{"formula": "GaN", "case": "vacancy-vacancy pair (Va_Ga–Va_N), charge +3, spin 3/2, about Cs symmetry, nucleus: Ga with 4 N at 1.93 to 1.94 Å, 1.93 Å from the atom with the most spin", "xc": "DD-PBE0 on HSE06 geometries", "remark": "a state with opposed spins is lower; the ground state is unsure", "⁶⁹Ga nuclear quadrupole coupling eQV_zz/h [MHz]": -6.12, "net unpaired spin inside the atomic Voronoi polyhedron [electrons]": -0.004}